Calculated properties

According to r2SCAN meta-GGA, tetragonal AsNbSi (space group P4/nmm, no. 129) has a shear modulus of 103 GPa and a Young's modulus of 255 GPa.

At the r2SCAN meta-GGA level, tetragonal ILa₄Se₄ (space group I4/m, no. 87) shows a shear modulus of 25 GPa and a Young's modulus of 64 GPa.

At the r2SCAN meta-GGA level, MgO2 (space group I4/mcm) shows a shear modulus of 66 GPa and a Young's modulus of 174 GPa.

At the r2SCAN+rVV10 level, tetragonal lithium praseodymium telluride LiPrTe (space group I4/mmm, no. 139) shows a shear modulus of 34 GPa and a Young's modulus of 84 GPa.

At the r2SCAN+rVV10 level, Hf3TeSe2 (space group P-62m) shows a shear modulus of 76 GPa and a Young's modulus of 190 GPa.

At the r2SCAN meta-GGA level, NaSc2AsS2 (space group R3m) shows a shear modulus of 32 GPa and a Young's modulus of 82 GPa.

At the r2SCAN+rVV10 level, orthorhombic sodium aluminum bismuth antimonide NaAlBiSb₃ (space group Pnma, no. 62) shows a shear modulus of 15 GPa and a Young's modulus of 38 GPa.

According to r2SCAN+U, monoclinic copper palladium oxide CuPd₃O₄ (space group P2/m, no. 10) has a shear modulus of 39 GPa and a Young's modulus of 108 GPa.

According to r2SCAN+rVV10, monoclinic HfS₄Se₂Zr (space group Pm, no. 6) has a shear modulus of 25 GPa and a Young's modulus of 63 GPa.

According to r2SCAN meta-GGA, hexagonal strontium neodymium telluride SrNd₃Te₄ (space group P6₃mc, no. 186) has a shear modulus of 27 GPa and a Young's modulus of 69 GPa.

At the DFT (PBEsol) level, tetragonal neodymium nickel silicide NdNi₂Si₂ (space group I4/mmm, no. 139) shows a shear modulus of 74 GPa and a Young's modulus of 189 GPa.

According to r2SCAN+U, tetragonal magnesium manganese fluoride Mg₂MnF₆ (space group P4₂/mnm, no. 136) has a shear modulus of 44 GPa and a Young's modulus of 115 GPa.

According to r2SCAN meta-GGA, cubic lutetium aluminum oxide Lu₃AlO₆ (space group Ia3̄, no. 206) has a shear modulus of 80 GPa and a Young's modulus of 207 GPa.

At the r2SCAN meta-GGA level, tetragonal barium platinum sulfide BaPt₂S₃ (space group P4₁2₁2, no. 92) shows a shear modulus of 13 GPa and a Young's modulus of 37 GPa.

At the r2SCAN meta-GGA level, rhombohedral B₆MgSi₂ (space group R3m, no. 160) shows a shear modulus of 51 GPa and a Young's modulus of 133 GPa.

According to r2SCAN+D4, trigonal I₄Te₃V₂ (space group P3̄m1, no. 164) has a shear modulus of 11 GPa and a Young's modulus of 29 GPa.